Calculated properties

Task: estimate the r2SCAN on r2SCAN+rVV10 geometries result for a surface O atom (bonded to H and 2 Zn; accepting an H bond from O; 0.2 Å above the adsorbate-free surface's top heavy atom) beside the adsorbed product of the step O-H* + SnMe(NMe2)3 → O-SnMe(NMe2)2* + HNMe2 on hydroxylated wurtzite ZnO(0001), with 5.6 bridging OH per nm² (coverage 0.92 per nm²) (remark: the slab has an unscreened polarization field; the product may have lower forms).
Answer: Q_Bader of O (ground state) -1.27 e and Bader charge of O with the core hole (hole charge included) -0.82 e

Task: estimate the PBE0-D3(BJ)/SMD//B3LYP-D4 result for the breaking of the Si-N bond in a cluster model of SiCN, SiF3-N(CH3)2, on reaction with H3PO4 in the aqueous phase (3 additional explicit water molecules, 1 M etchant, associative mechanism) (remark: this method missed its lab check).
Answer: Gibbs energy ΔG of the post-reactive complex relative to the reactants at infinite separation (25 °C) -99.3 kJ mol⁻¹